DFT results

Within hybrid DFT (HSE06), NaGaAs (sodium gallium arsenide) [C2/m] (+2.25% [001]/[010] shear strain) is found to have a mean nearest-neighbor separation of 2.660 Å, a shortest Ga–X distance (X in the first shell) of 2.516 Å and a distance from Ga to its farthest first-shell neighbor of 2.612 Å.